First-principles data

At the DD-PBE0 on HSE06 geometries level, the point defect Cr_i in zinc-blende Si0.5Ge0.5 [F-43m] (an ordered alloy, charge +1, spin 5/2, about Td symmetry, nucleus: Cr with 4 Si at 2.51 Å and 6 Ge at 2.81 to 2.82 Å, part of the defect and with the most spin) shows a Voronoi atomic spin population ρ of 3.843 electrons.

According to PBEsol on HSE06 geometries, a La_Zr-V_O pair in monoclinic zirconium oxide [P2_1/c] (charge 0, spin 1/2, on the O site with 3 Zr at a mean 2.09 Å, about C1 symmetry, nucleus: La with 7 O at 2.24 to 3.13 Å, part of the defect, 3.38 Å from the atom with the most spin) has a Voronoi atomic spin population ρ of 0.184 electrons.

At the PBEsol on HSE06 geometries level, Co on Ge's site in diamond-cubic Ge [Fd-3m] (at the measured lattice, charge -2, spin 3/2, about Td symmetry, nucleus: Ge with 4 Ge at 2.44 to 2.46 Å, 10.11 Å from the atom with the most spin, mean of 12 alike) shows a Voronoi atomic spin population ρ of 0.009 electrons.

According to HSE06 hybrid DFT, the point defect Mn_Hf in ordered Hf0.5Zr0.5O2 [Pc] (polar orthorhombic phase, Hf and Zr in alternate (001) planes, charge 0, spin 3/2, about C1 symmetry, nucleus: Zr with 7 O at 2.03 to 2.31 Å, 3.38 Å from the atom with the most spin) has a Voronoi atomic spin population ρ of 0.003 electrons, a s-projected spin magnetization within the atom's PAW sphere of 0.001 electrons and a d-orbital spin population in the atom's PAW sphere of 0.001 electrons.

According to r²SCAN on HSE06 geometries, a La_Hf-V_O pair in hafnon (hafnium orthosilicate) (charge +2, spin 1/2, about C1 symmetry, nucleus: Hf with 8 O at 2.04 to 2.29 Å, 2.1 Å from the atom with the most spin) (remark: the defect's images may have set the spin's place) has a Voronoi atomic spin population ρ of -0.011 electrons.

At the r²SCAN on HSE06 geometries level, a Fe_Ga-Ge_Ga pair in wurtzite gallium(III) nitride [P6_3mc] (charge 0, spin 2, about C1 symmetry, nucleus: Ga with 4 N at 1.94 to 1.95 Å, 3.22 Å from the atom with the most spin) shows a Voronoi atomic spin population ρ of 0.007 electrons.

According to HSE06 hybrid DFT, Sr on Hf's site next to a vacancy of O in HfO2 [Pca21] (charge +1, spin 1/2, on the O site with 3 Hf at a mean 2.10 Å, about C1 symmetry, nucleus: Hf with 8 O at 2.05 to 2.81 Å, 2.81 Å from the atom with the most spin) (remark: this charge is never the stable one; the electron may be partly the host's own) has a Voronoi atomic spin population ρ of -0.008 electrons, a p contribution to the site's PAW-sphere spin magnetisation of -0.001 electrons and a d-orbital spin population in the atom's PAW sphere of -0.007 electrons.

At the r²SCAN on HSE06 geometries level, a F_O-Ti_Mg pair in magnesia [Fm-3m] (charge 0, spin 3/2, about Cs symmetry, nucleus: Ti with 5 O at 2.22 to 2.23 Å and 1 F at 2.28 Å, part of the defect and with the most spin) shows a Voronoi atomic spin population ρ of 2.139 electrons.

According to HSE06 hybrid DFT, the point defect Cu_Y in cubic yttrium(III) oxide (charge -1, spin 1/2, on the Y site with 6 O at a mean 2.28 Å, about C1 symmetry, nucleus: Cu with 4 O at 1.96 to 2.13 Å, part of the defect and with the most spin) has a Voronoi atomic spin population ρ of 0.740 electrons, a s-projected spin magnetization within the atom's PAW sphere of 0.004 electrons and a d-orbital spin population in the atom's PAW sphere of 0.748 electrons.

According to r²SCAN on HSE06 geometries, Cl on C's site next to N on C's site in 4H-SiC [P63mc] (4H polytype, charge +1, spin 1/2, on the hexagonal site of C and the hexagonal site of C, about C1 symmetry, nucleus: Si with 4 C at 1.88 to 1.90 Å and 1 Si at 2.64 Å, 2.64 Å from the atom with the most spin) has a Voronoi atomic spin population ρ of 0.055 electrons.

At the PBEsol on HSE06 geometries level, an O_As-Si_Ga pair in ZB gallium(III) arsenide (charge -1, spin 1/2, about Cs symmetry, nucleus: Ga with 4 As at 2.44 to 2.46 Å, 4.37 Å from the atom with the most spin, mean of 2 alike) (remark: this charge is never the stable one; not a gapped ground state in this method) shows a Voronoi atomic spin population ρ of 0.013 electrons.

According to r²SCAN on HSE06 geometries, an O_N-S_N pair in c-boron nitride (charge +1, spin 1/2, about Cs symmetry, nucleus: N with 4 B at 1.53 to 1.58 Å, 4.0 Å from the atom with the most spin) (remark: this charge is never the stable one) has a Voronoi atomic spin population ρ of 0.013 electrons.

At the DD-PBE0 on HSE06 geometries level, a Hf_Al-Y_Al pair in wurtzite aluminium nitride [P6_3mc] (charge 0, spin 1/2, about C1 symmetry, nucleus: Y with 5 N at 2.16 to 2.99 Å, part of the defect, 3.1 Å from the atom with the most spin) shows a Voronoi atomic spin population ρ of 0.216 electrons.

According to r²SCAN on HSE06 geometries, an Au_Si-Li_i pair in diamond cubic elemental silicon [Fd-3m] (charge -1, spin 1/2, about C1 symmetry, nucleus: Si with 4 Si at 2.33 to 2.36 Å, 5.92 Å from the atom with the most spin) has a Voronoi atomic spin population ρ of 0.028 electrons.

According to HSE06 hybrid DFT, the point defect Pd_Ti in rutile (titania) (charge +1, spin 1/2, about C1 symmetry, nucleus: Ti with 6 O at 1.82 to 2.19 Å, 2.19 Å from the atom with the most spin) (remark: a lower, rearranged state exists) has a Voronoi atomic spin population ρ of -0.016 electrons, a s-projected spin magnetization within the atom's PAW sphere of -0.001 electrons, a p contribution to the site's PAW-sphere spin magnetisation of -0.002 electrons and a d-orbital spin population in the atom's PAW sphere of -0.015 electrons.

According to DD-PBE0 on HSE06 geometries, a Mg_Zn-Sn_Zn pair in wurtzite zinc(II) oxide (charge +1, spin 1/2, about Cs symmetry, nucleus: Sn with 4 O at 2.02 to 2.03 Å, part of the defect and with the most spin) (remark: probably depends on the cell's size) has a Voronoi atomic spin population ρ of 0.183 electrons.

At the r²SCAN on HSE06 geometries level, the point defect Hg_Ga in beta-gallia [C2/m] (charge 0, spin 1/2, on the Ga site with 6 O at a mean 2.00 Å, about C1 symmetry, nucleus: Hg with 6 O at 2.10 to 2.40 Å, part of the defect and with the most spin) shows a Voronoi atomic spin population ρ of 0.253 electrons.

At the DD-PBE0 on HSE06 geometries level, an Al_Si-Al_Si pair in beta-trisilicon tetranitride (charge -1, spin 1/2, about Cs symmetry, nucleus: Si with 4 N at 1.69 to 1.75 Å, 3.43 Å from the atom with the most spin, mean of 4 alike) shows a Voronoi atomic spin population ρ of 0.000 electrons.

At the DD-PBE0 on HSE06 geometries level, a P_Si-V_O pair in zirconium orthosilicate [I4_1/amd] (charge 0, spin 1/2, about Cs symmetry, nucleus: Zr with 7 O at 2.12 to 2.28 Å, 3.67 Å from the atom with the most spin) shows a Voronoi atomic spin population ρ of 0.149 electrons.

At the HSE06 hybrid DFT level, a N_O-H_i pair in A-type lanthanum(III) oxide (charge +1, spin 1/2, on the O site with 6 La at a mean 2.73 Å, about C1 symmetry, nucleus: La with 6 O at 2.32 to 2.76 Å and 1 N at 2.80 Å, 2.8 Å from the atom with the most spin) (remark: this charge is never the stable one) shows a Voronoi atomic spin population ρ of -0.005 electrons, a p contribution to the site's PAW-sphere spin magnetisation of -0.001 electrons and a d-orbital spin population in the atom's PAW sphere of -0.002 electrons.

According to HSE06 hybrid DFT, a Zr_Si-F_i pair in α-quartz silicon dioxide [P3_221] (charge 0, spin 1/2, about C1 symmetry, nucleus: F with 1 O at 2.05 Å, 1 Zr at 2.07 Å and 1 Si at 2.34 Å, part of the defect, 2.05 Å from the atom with the most spin) has a Voronoi atomic spin population ρ of 0.218 electrons, a s-projected spin magnetization within the atom's PAW sphere of 0.004 electrons and a p contribution to the site's PAW-sphere spin magnetisation of 0.213 electrons.

According to PBEsol on HSE06 geometries, N on P's site next to a vacancy of P in zinc-blende GaP [F-43m] (charge 0, spin 1/2, about C1 symmetry, nucleus: Ga with 4 P at 2.36 to 2.37 Å, 3.93 Å from the atom with the most spin) (remark: this charge is never the stable one) has a Voronoi atomic spin population ρ of 0.019 electrons.

According to r²SCAN on HSE06 geometries, W on Ti's site in tetragonal SrTiO3 [I4/mcm] (charge +1, spin 1/2, about C1 symmetry, nucleus: Ti with 6 O at 1.88 to 2.03 Å, 3.95 Å from the atom with the most spin) (remark: some of the distortion may be the host's own) has a Voronoi atomic spin population ρ of 0.070 electrons.

According to HSE06 hybrid DFT, C on N's site next to N on O's site in Si2N2O [Cmc21] (charge +1, spin 1/2, about C1 symmetry, nucleus: Si with 3 N at 1.65 to 1.71 Å and 1 C at 1.83 Å, 1.71 Å from the atom with the most spin) has a Voronoi atomic spin population ρ of 0.036 electrons, a s-projected spin magnetization within the atom's PAW sphere of -0.001 electrons, a p contribution to the site's PAW-sphere spin magnetisation of 0.017 electrons and a d-orbital spin population in the atom's PAW sphere of 0.006 electrons.